DFT results

r2SCAN gives Y₃RhZn₈ intermetallic in R3m a modulus of elasticity in shear of 39.8 GPa, a Young's modulus E of 103 GPa, a Poisson's coefficient ν of 0.29, a theoretical density of 7.10 g/cm^3, a bulk modulus −V(∂P/∂V) of 78.6 GPa and an A^U of 0.31.

r2SCAN gives Ca2LaBiO6 in R-3 an energy separation ΔE to the next valence band of 0.00 eV.

r2SCAN predicts that the thallium cobalt chromium selenide TlCoCrSe₃ in P2₁/m has a Weiss constant θ of -282 K.

r2SCAN predicts that SrPtSi2 in Cmcm has a CIE L* of 71, an a* value of 3, a CIELAB b* of 5 and a colour coordinate C* (CIELAB) of 6.

r2SCAN gives the sodium calcium lanthanum fluoride NaCaLaF₆ in P3 a distance between the nearest sodium and fluorine atoms of 2.31 Å, a distance between the nearest calcium and fluorine atoms of 2.35 Å and a distance between the nearest lanthanum and fluorine atoms of 2.41 Å.

r2SCAN+U gives the rubidium strontium chromium fluoride RbSrCrF₆ in Imma a Cr local moment of 2.39 Bohr magnetons.

r2SCAN gives the barium calcium copper nitride BaCa₄Cu₂N₄ in P4/ncc a modulus of elasticity in shear of 33.1 GPa, a Young's modulus E of 85.8 GPa, a Poisson's coefficient ν of 0.30, a theoretical density of 3.80 g/cm^3, a bulk modulus −V(∂P/∂V) of 69.4 GPa and an A^U of 0.43.

r2SCAN gives the barium carbide Ba₂C in P4/mmm a Vzz at the C nucleus of -6.37 ×10²¹ V/m² and an EFG asymmetry parameter η at the C site of 0.00.